Computed values

When AuSe₃SrY (space group #63) is calculated with DFT-PBEsol, the isotropic shear modulus μ (Hill approximation) is 17.83 GPa, the aggregate Young's modulus Y (VRH) is 48.10 GPa and the isotropic Poisson ratio (VRH) is 0.349.
When a neutral Ta vacancy (site 1 of 3) in HfTa3N6 (space group P21/m) (40-atom cell) is calculated with r2SCAN+SOC, the average DOS within approximately ±0.4 eV of the Fermi level is 0.173 states/eV per atom.
When a Bi_In center in chalcopyrite CuInS₂ (1/8 substitution) is calculated with DFT-HSE06 (remark: doubtful: it includes the strain energy of another functional's geometry), the ΔE_sub is 1.85 eV.
When HfTe₂ (space group #186) is calculated with HSE06+D3(BJ) (remark: doubtful), the average DOS within approximately ±0.4 eV of the Fermi level is 0.159 states/eV per atom.
We ran DFT-PBEsol on C₂Ga₂Nb₃V (space group #156) (remark: without LO-TO splitting) and found that its highest-frequency Γ mode without LO–TO splitting is 670 cm⁻¹.
We ran DFT-HSE06 on the Pt₂SiY (100) surface (space group #62) (7.3-Å-thick slab) and found that its calculated bandgap is 0.00 eV.
We ran DFT-HSE06 on a Co_Ge center in hexagonal GeMn₃ (space group #194) (1/6 substitution) (remark: doubtful) and found that its total spin magnetic moment of the cell is 69.05 μ_B.
We ran WC on the Al₂O₃ (010) surface (space group #14) (6.0-Å-thick slab) and found that its IP is 7.56 eV.
When a Ca_Sn center in Cu₂S₄SnZn (space group #121) (1/4 substitution) is calculated with DFT-r2SCAN, the ΔE_sub is -1.76 eV.
We ran DFT-PBEsol on PtNi5Al6 (space group Cmmm) and found that its average DOS within approximately ±0.4 eV of the Fermi level is 0.432 states/eV per atom.
We ran BEEF-vdW on a neutral Pd_Ca center in CaO₃Pd (space group #63) (supercell of 30 atoms) and found that its total spin magnetic moment of the cell is 1.999 μ_B and its largest atomic spin magnetic moment is 0.955 μ_B.
When a neutral Nᵢ center in GeSi₂Ti₅ (space group #69) (supercell of 32 atoms) is calculated with DFT-PBEsol (remark: doubtful: it relaxed to a cell whose proportions differ from the given one's by over 8%), the average DOS within approximately ±0.4 eV of the Fermi level is 0.905 states/eV per atom.